amorphous In-Ga-Zn oxide (In:Ga:Zn = 2:2:1), O atom (bonded to 1 In, 1 Ga and 1 Zn at 1.80 to 2.15 Å), defect-free, quenched sample 7; HSE06 on r2SCAN geometries (remark: such values missed their lab check; a learned potential made the glass; the sign means little, as η is near 1); quadrupole coupling C_Q of ¹⁷O: 4.97 MHz
solid Fe(tmeda)(hfac)2, molecular crystal, space group C2/c, 2 formula units per primitive cell; rev-vdW-DF2; mean Fe-O bond length: 2.026 Å; mean Fe-N bond length: 2.246 Å; shortest intermolecular F-H contact: 2.44 Å; shortest intermolecular F-F contact: 2.72 Å; shortest intermolecular F-C contact: 3.16 Å
jacutingaite (HgPt2Se3), crystal structure from r2SCAN; HSE06 (remark: this method found a gap on its coarse mesh, which may be false); ballistic conductance per area (across the (0001) plane): 0.0789 ×10¹⁵ S/m²; ballistic conductance per area (across the (10-10) plane): 0.0983 ×10¹⁵ S/m²; ballistic conductance per area (across the (11-20) plane): 0.0985 ×10¹⁵ S/m²; ballistic conductance per area (across the (10-11) plane): 0.0875 ×10¹⁵ S/m²
Li2Rh3B2 (space group Pbam), r2SCAN-relaxed structure, c < a < b; r2SCAN; ballistic conductance per area (across the (001) plane): 0.389 ×10¹⁵ S/m²; ballistic conductance per area (across the (100) plane): 0.323 ×10¹⁵ S/m²; ballistic conductance per area (across the (010) plane): 0.287 ×10¹⁵ S/m²; ballistic conductance per area (across the (110) plane): 0.309 ×10¹⁵ S/m²; ballistic conductance per area (across the (101) plane): 0.368 ×10¹⁵ S/m²; ballistic conductance per area (across the (011) plane): 0.375 ×10¹⁵ S/m²
one W atom on free-standing pristine graphene, at 4% biaxial tension; HSE06+rVV10 on r2SCAN+rVV10 geometries (remark: not checked against measurements; assumes that the spin changes freely); barrier to pass through the sheet from where it lands: 3.79 eV
non-crystalline In–Ga–Zn oxide with [In]:[Ga]:[Zn] = 4:1:1, In atom (neighbours O at 2.05, 2.11, 2.15, 2.23, 2.30 and 2.62 Å; nearest metal Ga at 3.18 Å; 4.9 Å from the defect) at an O vacancy (charge +1; the missing O was bonded to 3 In and 1 Zn; nearest metals In at 2.2 Å, In at 2.3 Å, Zn at 2.6 Å, In at 2.6 Å and Ga at 3.3 Å); HSE06 on r2SCAN geometries (remark: a learned potential made the glass; it may ionize in a larger cell; this form is never the stable one in HSE06); net s spin on the atom (in its PAW sphere): 0.004 electrons; net p spin on the atom (in its PAW sphere): 0.001 electrons; net d spin on the atom (in its PAW sphere): 0.000 electrons
CHCHCC(ads) → CCHCC(ads) + H(ads) on CoAl(110) with mixed Al/Co termination; r2SCAN+rVV10//rev-vdW-DF2 (remark: the same calculation in rev-vdW-DF2 missed its lab check; the slab's lower magnetic state isn't used); activation barrier from the adsorbed reactant: 0.56 eV
(101)-oriented alpha-cristobalite SiO2 with 4.9 surface NH2 sites per nm², band of the antisymmetric Si-N stretch of NH bonded to two Si (one mode per cell) at the reacting site after the step N-H* + SiMe3(NMe2) → N-SiMe3* + HNMe2, cell area 1.6 nm²; PBEsol (remark: one of several forms of this termination; the product may have lower forms); mean length of the stretching bonds: 1.724 Å
La,F-codoped t-Hf0.5Zr0.5O2 (P42/nmc) with 6.25% La on the cation sublattice and 3.12% F on the anion sublattice, 0 GPa, Hf15Zr15La2O62F2 quasirandom supercell, single configuration; r2SCAN+rVV10 (remark: this method missed its lab check); mean static permittivity (at fixed strain): 54.1; lowest principal static permittivity (at fixed strain): 20.1; middle principal static permittivity (at fixed strain): 66.8; highest principal static permittivity (at fixed strain): 75.5
non-crystalline In–Ga–Zn oxide with [In]:[Ga]:[Zn] = 1:2:1, H atom (of a hydroxyl; nearest O at 0.987 and 1.69 Å; its O has Ga at 1.87 Å (which has 4 O), Zn at 1.98 Å (4 O)) at interstitial H (charge +1; as a hydroxyl; nearest metals Zn at 2.4 Å, Ga at 2.4 Å, In at 2.4 Å, Ga at 2.8 Å and In at 2.8 Å); r2SCAN (remark: such values missed their lab check, which had only other elements; a learned potential made the glass); quadrupole coupling C_Q of ²H: 0.219 MHz; field-gradient asymmetry η: 0.12
amorphous In-Ga-Zn oxide (In:Ga:Zn = 3:1:2), In atom (bonded to 5 O; 3.98 Å from the defect) at interstitial H (charge -1; as H on metal; nearest metals In at 1.8 Å, Ga at 2.2 Å, Zn at 2.3 Å, In at 3.1 Å and In at 3.3 Å); HSE06 on r2SCAN geometries (remark: such values missed their lab check, which had only other elements; a learned potential made the glass; usually not the lowest form at this charge); quadrupole coupling C_Q of ¹¹⁵In: 346 MHz
non-crystalline In–Ga–Zn oxide with [In]:[Ga]:[Zn] = 1:3:6, Zn atom (neighbours O at 1.90 and 1.92 Å; nearest metal Zn at 2.83 Å; 1.67 Å from the defect) with the most spin in its sphere at an O vacancy (charge +1; the missing O was bonded to 1 Ga and 3 Zn; nearest metals Zn at 1.7 Å, Zn at 1.7 Å, Zn at 2.5 Å, Ga at 2.8 Å and Zn at 3.1 Å); r2SCAN (remark: a learned potential made the glass; this form is never the stable one in HSE06); net s spin on the atom (in its PAW sphere): 0.098 electrons; net p spin on the atom (in its PAW sphere): 0.061 electrons; net d spin on the atom (in its PAW sphere): 0.003 electrons
rhombohedral perovskite LaAlO3, interstitial hydrogen (H_i), charge +1, C1 symmetry, local vibrational mode: the highest of 3, mainly a stretch of O-H; HSE06 at r2SCAN's lattice (remark: rough, as the stretch pulls hard on its neighbours); harmonic wavenumber: 3418 cm-1
acid dissociation [Ge(C6H6O7)(OH)2(H2O)] ⇌ [Ge(C6H5O7)(OH)2(H2O)]⁻ + H⁺ in water, ligand, in any protonation state: citrate; LC-ωPBE-D3(BJ)/SMD//B3LYP-D4 with no outer waters and a literature proton hydration energy (remark: the same calculation in ωB97M-V/SMD missed its lab check; the method's mean absolute error on like measurements is 4.1 log units); pKa at 25 °C: -1.3
an O vacancy holding two H in amorphous Ga-Zn oxide (Ga:Zn = 1:2), Fermi level at the conduction band minimum, against ½O2 and ½H2; DD-PBE0 (remark: a learned potential made the glass; not checked against measurements); standard deviation over sites of the formation energy (charge +2): 0.66 eV; standard deviation over sites of the formation energy (charge 0): 0.39 eV
SiHCl2 adsorbed on Si-terminated ZrSi2(021) (axes c < a < b); rev-vdW-DF2; net Bader charge on the adsorbate: -0.42 e; work function change on adsorption (one adsorbate per 0.92 nm²): 0.08 eV; highest harmonic wavenumber of the adsorbate: 1746 cm-1